## CuP2Se (Pbca, orthorhombic), fluorine replacing selenium (F(Se)), Δμ at the growth limit of lowest defect ΔHf
r2SCAN+rVV10 with HSE06 band edges results
charge-state +1 formation energy (EF at the VB maximum): 1.43 eV
charge-state -1 formation energy (EF at the VB maximum): 2.35 eV

## diamond (carbon), bromine substitutional (Br(C)), Δμ at the growth limit of lowest defect ΔHf
r2SCAN with HSE06 band edges results
charge-state +3 formation energy (EF at the VB maximum): 14.89 eV
charge-state +2 formation energy (EF at the VB maximum): 15.27 eV
charge-state +1 formation energy (EF at the VB maximum): 16.87 eV
charge-state 0 formation energy (EF at the VB maximum): 19.92 eV
charge-state -1 formation energy (EF at the VB maximum): 24.03 eV
charge-state -2 formation energy (EF at the VB maximum): 29.38 eV